[r2SCAN+rVV10//rev-vdW-DF2] Al(N(CH3)2)3F adsorbate on the (110) face of IrAl terminated by aluminum and iridium (remark: the same calculation in rev-vdW-DF2 missed its lab check): formation energy (against Al(s), CH4(g), NH3(g), HF(g) and H2(g)) = 1.25 eV
[r²SCAN] alpha-quartz silicon(IV) oxide, Mg atom occupying a Si lattice site next to an As atom occupying a Si lattice site, defect charge of -1: Bader charge of O (one atom 3.0 Å from the defect's centre, the higher in value of 2 sorts there) = -1.38 e, Bader charge of Si (one atom 3.4 Å from the defect's centre) = 3.20 e, Bader charge of Si (one atom 3.5 Å from the defect's centre) = 3.23 e, Bader charge of Si (mean over 2 atoms 3.9 Å from the defect's centre) = 3.21 e, Bader charge of Si (one atom 4.1 Å from the defect's centre) = 3.21 e, Bader charge of O (one atom 4.4 Å from the defect's centre) = -1.62 e
[HSE] a C dangling bond (backed by three Si, a C adatom over a second-layer C) with added H near the interface of SiO2 on the polar faces of 4H-SiC, 0.4 Å into the amorphous SiO2 from interface 1, the Si face, (0001), of 4H-SiC against SiO2 (remark: one site in one model; a lower structure may be missing; the defect moves or rebonds away from this site; this method missed its lab check): binding energy (positive if bound) relative to a free H atom (Fermi level at the VBM of 4H-SiC) = 3.21 eV
[RPBE//r2SCAN+rVV10] H-terminated Si0.75Ge0.25(001)-(2×1), pseudomorphically strained to Si (−1.0%), reaction SiCl2(g) + H* → SiHCl2* (insertion in a surface bond) at a surface Si atom, surface supercell of 2.36 nm² (remark: not checked against measurements; one random arrangement of the alloy): activation barrier (from the adsorbed state) = 0.44 eV, transition-state energy (relative to the separated reactants) = 0.73 eV, reverse barrier = 1.90 eV, overall barrier (largest rise from any state to a later one) = 0.73 eV
[r2SCAN with spin–orbit coupling + Boltzmann transport with a constant mean free path] Pd3Pb2Te2 (Pmmn), r2SCAN structure, axes a < c < b (remark: the same calculation in r2SCAN missed its lab check): ordinary weak-field Hall coefficient at 295 K (negative if electron-like) (field along a) = 2.71 ×10⁻¹⁰ m³/C, ordinary weak-field Hall coefficient at 295 K (negative if electron-like) (field along b) = -6.68 ×10⁻¹⁰ m³/C, ordinary weak-field Hall coefficient at 295 K (negative if electron-like) (field along c) = -5.83 ×10⁻¹⁰ m³/C, ordinary weak-field Hall coefficient at 295 K (negative if electron-like) (averaged over directions) = -3.27 ×10⁻¹⁰ m³/C
[r²SCAN] H interstitial in amorphous In2O3, O-site average, CN(O–In) = 4 (remark: a learned potential made the glass; not checked against measurements): energy relative to the average O site (charge +1) = 0.15 eV
[scalar-relativistic MP2] free pair of neutral yttrium and lutetium atoms, lowest-energy state found, with respect to the isolated atoms (remark: not checked against measurements; far from CCSD(T), as second order isn't enough): interaction energy (1.6 Å apart) = 15.86 eV, interaction energy (1.8 Å apart) = 6.307 eV
[r2SCAN on HSE06 geometries] monoclinic indium gallium zinc oxide (P2/m, monoclinic), Os atom occupying a Ga lattice site, Ga and Zn ordered in rows, charge +3, spin 1, about Cs symmetry, nucleus: Os with 5 O at 1.76 to 2.06 Å, part of the defect and with the most spin (remark: transition-metal guests' couplings missed their lab check; the orbital term is left out, and may be large; the isotropic part lacks core polarization; in a test radical the isotropic part was over 25% off the all-electron value): axial ¹⁸⁹Os hyperfine coupling b (A∥ = a + 2b) = 32.5 MHz
[r²SCAN] silicon dangling bond with two N neighbors and one O neighbor, near the interface between Si(001) and Si2N2O, 3.5 Å into the amorphous Si2N2O from interface 1, total charge +1, reaction: among the atoms of Si-H + H on an anion, a step that breaks O-H and forms H-H (remark: one path at one site in one model; a more direct path may be much lower; the H2 is bound to the site; the end was held apart, and is no minimum; a doubtful saddle; no saddle lies above both ends; not checked against measurements): reverse barrier = 0.00 eV
[optB88-vdW//r2SCAN+rVV10] Cu native-oxide surrogate, Cu2O(100) with 5.6 bridging OH per square nanometer, reaction [C2H5O]* + Ru(EtCp)2 → EtCp* + [C2H5O]Ru(EtCp) (Ru(EtCp)2 = bis(ethylcyclopentadienyl)ruthenium) at a full inhibitor layer of ethanol (bound by EtOH + OH* → C2H5O* + H2O; 5.6 per nm²), less one molecule per cell,, supercell area of 1.43 nm² (remark: not checked against measurements; from a constrained structure, not a true saddle): transition-state energy (relative to the separated reactants) = 3.90 eV, activation barrier (from the adsorbed state) = 4.80 eV
[r²SCAN] tetragonal Ta3Be2 (P4/mbm, tetragonal): lattice constant a = 6.496 Å, lattice constant c = 3.334 Å [experimental value: a = 6.5, c = 3.32 Å (U3Si2 type)]
[PW6B95-D3(BJ)//ωB97X-D3(BJ)] gas-phase reaction SnCl4 + HI → SnCl3I + HCl (remark: the same calculation in ωB97M-V missed its lab check on activation energies): activation enthalpy at 298 K (from separated reactants, singlet path) = 65.3 kJ/mol